| compound | system | theory | remark | result |
|---|---|---|---|---|
| gas-phase reaction IrCl(cod) → IrCl + cod | cod: 1,5-cyclooctadiene | a collision-limit estimate on ωB97M(2)//PBE0-D3(BJ) | not checked against measurements; spin-orbit coupling is treated only roughly | common logarithm of an upper bound on the high-pressure-limit rate constant in s⁻¹ at 200 °C -31.6; common logarithm of an upper bound on the high-pressure-limit rate constant in s⁻¹ at 300 °C -22.7; common logarithm of an upper bound on the high-pressure-limit rate constant in s⁻¹ at 400 °C -16.4 |
| gas-phase reaction MoCl4(OH) → MoCl4 + OH | - | a collision-limit estimate on PBE0-D3(BJ) | not checked against measurements | common logarithm of an upper bound on the high-pressure-limit rate constant in s⁻¹ at 200 °C -8.8; common logarithm of an upper bound on the high-pressure-limit rate constant in s⁻¹ at 300 °C -4.3; common logarithm of an upper bound on the high-pressure-limit rate constant in s⁻¹ at 400 °C -1.2 |
| the gas-phase reaction Ni(PF3)3 → Ni(PF3)2 + PF3 | - | a collision-limit estimate on CCSD(T)//PBE0-D3(BJ) | not checked against measurements | common logarithm of an upper bound on the high-pressure-limit rate constant in s⁻¹ at 200 °C 0.6; common logarithm of an upper bound on the high-pressure-limit rate constant in s⁻¹ at 300 °C 3.6; common logarithm of an upper bound on the high-pressure-limit rate constant in s⁻¹ at 400 °C 5.7 |
| gas-phase reaction AuMe(PMe3) → AuMe + PMe3 | - | a collision-limit estimate on r2SCAN-D4//PBE0-D3(BJ) | not checked against measurements | common logarithm of an upper bound on the high-pressure-limit rate constant in s⁻¹ at 200 °C -4.3; common logarithm of an upper bound on the high-pressure-limit rate constant in s⁻¹ at 300 °C -0.5; common logarithm of an upper bound on the high-pressure-limit rate constant in s⁻¹ at 400 °C 2.2 |
| gas-phase reaction WF5(SMe) → WF5 + SMe | - | a collision-limit estimate on CCSD(T)//PBE0-D3(BJ) | not checked against measurements | common logarithm of an upper bound on the high-pressure-limit rate constant in s⁻¹ at 200 °C -5.7; common logarithm of an upper bound on the high-pressure-limit rate constant in s⁻¹ at 300 °C -1.3; common logarithm of an upper bound on the high-pressure-limit rate constant in s⁻¹ at 400 °C 1.7 |
| gas-phase reaction GaMe2(iPr) → GaMe2 + iPr | - | a collision-limit estimate on r2SCAN-D4//PBE0-D3(BJ) | not checked against measurements | common logarithm of an upper bound on the high-pressure-limit rate constant in s⁻¹ at 200 °C -8.3; common logarithm of an upper bound on the high-pressure-limit rate constant in s⁻¹ at 300 °C -3.5; common logarithm of an upper bound on the high-pressure-limit rate constant in s⁻¹ at 400 °C -0.2 |
| the gas-phase reaction GeH2(NCMe) → GeH2 + MeCN | NCMe: acetonitrile | a collision-limit estimate on ωB97M-V//PBE0-D3(BJ) | not checked against measurements | common logarithm of an upper bound on the high-pressure-limit rate constant in s⁻¹ at 200 °C 9.2; common logarithm of an upper bound on the high-pressure-limit rate constant in s⁻¹ at 300 °C 10.4; common logarithm of an upper bound on the high-pressure-limit rate constant in s⁻¹ at 400 °C 11.2 |
| gas-phase reaction SeCl(NMe2) → SeCl + NMe2 | - | a collision-limit estimate on ωB97M(2)//PBE0-D3(BJ) | not checked against measurements | common logarithm of an upper bound on the high-pressure-limit rate constant in s⁻¹ at 200 °C -7.8; common logarithm of an upper bound on the high-pressure-limit rate constant in s⁻¹ at 300 °C -3.3; common logarithm of an upper bound on the high-pressure-limit rate constant in s⁻¹ at 400 °C -0.1 |
| gas-phase reaction Zr(tBu)(OMe)3 → Zr(OMe)3 + tBu | - | a collision-limit estimate on PBE0-D3(BJ) | not checked against measurements | common logarithm of an upper bound on the high-pressure-limit rate constant in s⁻¹ at 200 °C -5.5; common logarithm of an upper bound on the high-pressure-limit rate constant in s⁻¹ at 300 °C -0.9; common logarithm of an upper bound on the high-pressure-limit rate constant in s⁻¹ at 400 °C 2.3 |
| the gas-phase reaction Ti(MeCp)Me3 → Ti(MeCp)Me2 + Me | - | a collision-limit estimate on ωB97M(2)//PBE0-D3(BJ) | not checked against measurements | common logarithm of an upper bound on the high-pressure-limit rate constant in s⁻¹ at 200 °C -7.8; common logarithm of an upper bound on the high-pressure-limit rate constant in s⁻¹ at 300 °C -3.2; common logarithm of an upper bound on the high-pressure-limit rate constant in s⁻¹ at 400 °C 0.0 |
| gas-phase reaction Sn(NMe2)2 → Sn(NMe2) + NMe2 | - | a collision-limit estimate on ωB97M(2)//PBE0-D3(BJ) | not checked against measurements | common logarithm of an upper bound on the high-pressure-limit rate constant in s⁻¹ at 200 °C -8.8; common logarithm of an upper bound on the high-pressure-limit rate constant in s⁻¹ at 300 °C -3.9; common logarithm of an upper bound on the high-pressure-limit rate constant in s⁻¹ at 400 °C -0.5 |
| the gas-phase reaction SnF4(OH2) → SnF4 + H2O | - | a collision-limit estimate on ωB97M(2)//PBE0-D3(BJ) | not checked against measurements | common logarithm of an upper bound on the high-pressure-limit rate constant in s⁻¹ at 200 °C 8.9; common logarithm of an upper bound on the high-pressure-limit rate constant in s⁻¹ at 300 °C 10.2; common logarithm of an upper bound on the high-pressure-limit rate constant in s⁻¹ at 400 °C 11.1 |
| gas-phase reaction SnH3Ph → SnH3 + Ph | - | a collision-limit estimate on ωB97M-V//PBE0-D3(BJ) | not checked against measurements | common logarithm of an upper bound on the high-pressure-limit rate constant in s⁻¹ at 200 °C -18.1; common logarithm of an upper bound on the high-pressure-limit rate constant in s⁻¹ at 300 °C -11.9; common logarithm of an upper bound on the high-pressure-limit rate constant in s⁻¹ at 400 °C -7.5 |
| gas-phase reaction TaF5(NCMe) → TaF5 + MeCN | NCMe: acetonitrile | a collision-limit estimate on CCSD(T)//PBE0-D3(BJ) | not checked against measurements | common logarithm of an upper bound on the high-pressure-limit rate constant in s⁻¹ at 200 °C 7.2; common logarithm of an upper bound on the high-pressure-limit rate constant in s⁻¹ at 300 °C 9.1; common logarithm of an upper bound on the high-pressure-limit rate constant in s⁻¹ at 400 °C 10.3 |
| gas-phase reaction GaMe2(nBu) → GaMe2 + nBu | - | a collision-limit estimate on PBE0-D3(BJ) | not checked against measurements | common logarithm of an upper bound on the high-pressure-limit rate constant in s⁻¹ at 200 °C -11.7; common logarithm of an upper bound on the high-pressure-limit rate constant in s⁻¹ at 300 °C -6.2; common logarithm of an upper bound on the high-pressure-limit rate constant in s⁻¹ at 400 °C -2.3 |
| gas-phase reaction W(NEtMe)5 → W(NEtMe)4 + NEtMe | - | a collision-limit estimate on r2SCAN-D4//PBE0-D3(BJ) | not checked against measurements | common logarithm of an upper bound on the high-pressure-limit rate constant in s⁻¹ at 200 °C 1.1; common logarithm of an upper bound on the high-pressure-limit rate constant in s⁻¹ at 300 °C 4.5; common logarithm of an upper bound on the high-pressure-limit rate constant in s⁻¹ at 400 °C 6.8 |
| gas-phase reaction [BeI2]2 → 2 BeI2 | - | a collision-limit estimate on ωB97M-V//PBE0-D3(BJ) | not checked against measurements | common logarithm of an upper bound on the high-pressure-limit rate constant in s⁻¹ at 200 °C 7.1; common logarithm of an upper bound on the high-pressure-limit rate constant in s⁻¹ at 300 °C 9.0; common logarithm of an upper bound on the high-pressure-limit rate constant in s⁻¹ at 400 °C 10.3 |
| gas-phase reaction Se(nPr)Cl → SeCl + nPr | - | a collision-limit estimate on PBE0-D3(BJ) | not checked against measurements | common logarithm of an upper bound on the high-pressure-limit rate constant in s⁻¹ at 200 °C -9.2; common logarithm of an upper bound on the high-pressure-limit rate constant in s⁻¹ at 300 °C -4.3; common logarithm of an upper bound on the high-pressure-limit rate constant in s⁻¹ at 400 °C -0.9 |
| gas-phase reaction Ir(allyl)(CO)2 → Ir(allyl)(CO) + CO | - | a collision-limit estimate on CCSD(T)//PBE0-D3(BJ) | not checked against measurements | common logarithm of an upper bound on the high-pressure-limit rate constant in s⁻¹ at 200 °C -7.4; common logarithm of an upper bound on the high-pressure-limit rate constant in s⁻¹ at 300 °C -3.0; common logarithm of an upper bound on the high-pressure-limit rate constant in s⁻¹ at 400 °C 0.2 |
| gas-phase reaction ZnCl(NHEt) → ZnCl + NHEt | - | a collision-limit estimate on PBE0-D3(BJ) | not checked against measurements | common logarithm of an upper bound on the high-pressure-limit rate constant in s⁻¹ at 200 °C -14.5; common logarithm of an upper bound on the high-pressure-limit rate constant in s⁻¹ at 300 °C -8.8; common logarithm of an upper bound on the high-pressure-limit rate constant in s⁻¹ at 400 °C -4.8 |
| gas-phase reaction MoF5(NEt2) → MoF5 + NEt2 | - | a collision-limit estimate on ωB97M-V//PBE0-D3(BJ) | not checked against measurements; unsure, as CCSD(T) disagrees | common logarithm of an upper bound on the high-pressure-limit rate constant in s⁻¹ at 200 °C 0.5; common logarithm of an upper bound on the high-pressure-limit rate constant in s⁻¹ at 300 °C 4.0; common logarithm of an upper bound on the high-pressure-limit rate constant in s⁻¹ at 400 °C 6.4 |
| gas-phase reaction [La(SH)3]2 → 2 La(SH)3 | - | a collision-limit estimate on ωB97M(2)//PBE0-D3(BJ) | not checked against measurements | common logarithm of an upper bound on the high-pressure-limit rate constant in s⁻¹ at 200 °C -11.5; common logarithm of an upper bound on the high-pressure-limit rate constant in s⁻¹ at 300 °C -6.0; common logarithm of an upper bound on the high-pressure-limit rate constant in s⁻¹ at 400 °C -2.2 |
| gas-phase reaction MoCl(OiPr)4 → Mo(OiPr)4 + Cl | - | a collision-limit estimate on PBE0-D3(BJ) | not checked against measurements; a ground state's spin is unsure | common logarithm of an upper bound on the high-pressure-limit rate constant in s⁻¹ at 200 °C -19.2; common logarithm of an upper bound on the high-pressure-limit rate constant in s⁻¹ at 300 °C -12.8; common logarithm of an upper bound on the high-pressure-limit rate constant in s⁻¹ at 400 °C -8.4 |
| the gas-phase reaction AlMe2(StBu) → AlMe2 + StBu | - | a collision-limit estimate on CCSD(T)//PBE0-D3(BJ) | not checked against measurements | common logarithm of an upper bound on the high-pressure-limit rate constant in s⁻¹ at 200 °C -23.6; common logarithm of an upper bound on the high-pressure-limit rate constant in s⁻¹ at 300 °C -16.2; common logarithm of an upper bound on the high-pressure-limit rate constant in s⁻¹ at 400 °C -10.9 |
| gas-phase reaction TiMe2 → TiMe + Me | - | a collision-limit estimate on ωB97M(2)//PBE0-D3(BJ) | not checked against measurements | common logarithm of an upper bound on the high-pressure-limit rate constant in s⁻¹ at 200 °C -12.4; common logarithm of an upper bound on the high-pressure-limit rate constant in s⁻¹ at 300 °C -7.3; common logarithm of an upper bound on the high-pressure-limit rate constant in s⁻¹ at 400 °C -3.8 |
| gas-phase reaction [Sc(SiMe3)3]2 → 2 Sc(SiMe3)3 | - | a collision-limit estimate on ωB97M-V//PBE0-D3(BJ) | not checked against measurements | common logarithm of an upper bound on the high-pressure-limit rate constant in s⁻¹ at 200 °C -14.1; common logarithm of an upper bound on the high-pressure-limit rate constant in s⁻¹ at 300 °C -7.7; common logarithm of an upper bound on the high-pressure-limit rate constant in s⁻¹ at 400 °C -3.3 |
| gas-phase reaction As(OtBu)3 → As(OtBu)2 + OtBu | - | a collision-limit estimate on PBE0-D3(BJ) | not checked against measurements | common logarithm of an upper bound on the high-pressure-limit rate constant in s⁻¹ at 200 °C -13.0; common logarithm of an upper bound on the high-pressure-limit rate constant in s⁻¹ at 300 °C -7.1; common logarithm of an upper bound on the high-pressure-limit rate constant in s⁻¹ at 400 °C -3.0 |
| gas-phase reaction Zn(iBu)2 → Zn(iBu) + iBu | - | a collision-limit estimate on r2SCAN-D4//PBE0-D3(BJ) | not checked against measurements | common logarithm of an upper bound on the high-pressure-limit rate constant in s⁻¹ at 200 °C -8.7; common logarithm of an upper bound on the high-pressure-limit rate constant in s⁻¹ at 300 °C -3.5; common logarithm of an upper bound on the high-pressure-limit rate constant in s⁻¹ at 400 °C 0.1 |
| gas-phase reaction Ir(allyl)(chd) → Ir(allyl) + chd | chd: 1,3-cyclohexadiene | a collision-limit estimate on ωB97M-V//PBE0-D3(BJ) | not checked against measurements | common logarithm of an upper bound on the high-pressure-limit rate constant in s⁻¹ at 200 °C -15.5; common logarithm of an upper bound on the high-pressure-limit rate constant in s⁻¹ at 300 °C -9.4; common logarithm of an upper bound on the high-pressure-limit rate constant in s⁻¹ at 400 °C -5.1 |
| the gas-phase reaction Ag(hfac)(NCMe) → Ag(hfac) + MeCN | NCMe: acetonitrile, hfac: hexafluoroacetylacetonato | a collision-limit estimate on CCSD(T)//PBE0-D3(BJ) | not checked against measurements | common logarithm of an upper bound on the high-pressure-limit rate constant in s⁻¹ at 200 °C 5.6; common logarithm of an upper bound on the high-pressure-limit rate constant in s⁻¹ at 300 °C 7.6; common logarithm of an upper bound on the high-pressure-limit rate constant in s⁻¹ at 400 °C 8.9 |
| the gas-phase reaction SnCl4(OH2) → SnCl4 + H2O | - | a collision-limit estimate on r2SCAN-D4//PBE0-D3(BJ) | not checked against measurements | common logarithm of an upper bound on the high-pressure-limit rate constant in s⁻¹ at 200 °C 12.7 |
| gas-phase reaction SnMe2(OMe)2 → SnMe2(OMe) + OMe | - | a collision-limit estimate on CCSD(T)//PBE0-D3(BJ) | not checked against measurements | common logarithm of an upper bound on the high-pressure-limit rate constant in s⁻¹ at 200 °C -19.2; common logarithm of an upper bound on the high-pressure-limit rate constant in s⁻¹ at 300 °C -12.4; common logarithm of an upper bound on the high-pressure-limit rate constant in s⁻¹ at 400 °C -7.7 |